1. a free-standing (101) film of 5 cation layers cut from tetragonal (P42/nmc) Hf0.5Zr0.5O2, indexed on a 3.6 × 3.6 × 5.2 Å cell, Hf and Zr in alternate planes, with 1 × (3 O replaced by 2 N) on each face per 45 Å² cell: one-shot HSE06 on r²SCAN+rVV10 orbitals and geometries (remark: not checked against measurements; it may have no barrier to the lower form; only metastable) surface energy (mean of both faces, relative to the crystal and free NH3 and H2O at 0 K) 2.83 J/m2, energy relative to the bulk monoclinic (P21/c) phase and free NH3 and H2O at 0 K 922.3 meV per cation, energy change from the bare film (per 3 O replaced by 2 N, taking up NH3 and giving off H2O, negative if favorable) 4.644 eV, change in ionisation energy from the bare film (from the bulk band edge, mean of both faces) 0.03 eV
2. unsupported 6-cation-layer HfO2 (010) slab cleaved from the monoclinic P21/c phase, at -3% biaxial strain, bare: one-shot HSE06 on r²SCAN+rVV10 orbitals and geometries (remark: not checked against measurements) surface energy (mean of both faces, relative to the equally strained crystal) 1.41 J/m2, energy relative to the bulk monoclinic (P21/c) phase without strain 434.3 meV per cation, energy of the equally strained crystal that it was cut from relative to the bulk monoclinic (P21/c) phase without strain 70.9 meV per cation